* alpha-quartz SiO2 in P3221, Sn on Si's site next to a vacancy of O, net spin 1 μB at charge +1 and 0 μB at charge 0: HSE (remark: one charge is never the lowest (negative U)) configuration-coordinate difference ΔQ between the q = +1 and q = 0 equilibrium geometries 9.94 amu^½ Å, largest atom displacement on changing charge state, +1/0 1.41 Å
* monoclinic HfO₂, defect pair of the O vacancy and a Sn-on-Hf substitution, O site with Hf coordination number 3 and average bond distance 2.08 Å, supercell moment 0 μB for charge +2, 1 μB for charge +1, metastable atomic arrangement for charge +2: DD-r2SCAN (remark: one charge is never the lowest (negative U)) configuration-coordinate difference ΔQ between the q = +2 and q = +1 equilibrium geometries 3.79 amu^½ Å, largest atom displacement on changing charge state, +2/+1 0.26 Å
* 4H-SiC, Rh in an interstitial position, spin magnetic moments of 2 and 1 μB in charge states +1 and 0, respectively, metastable in charge state 0: HSE (remark: the spin is unsure) configuration-coordinate difference ΔQ between the q = +1 and q = 0 equilibrium geometries 9.96 amu^½ Å, largest atom displacement on changing charge state, +1/0 0.91 Å
* monoclinic ZnGaInO₄ in No. 10, F in an interstitial position, ordered cations, spin moment of 2 μB in the +1 charge state and 1 μB in the 0 charge state, with the 0 state in a metastable geometry: DD-r2SCAN (remark: the same atoms are lower as another defect) configuration-coordinate difference ΔQ between the q = +1 and q = 0 equilibrium geometries 4.73 amu^½ Å, largest atom displacement on changing charge state, +1/0 0.47 Å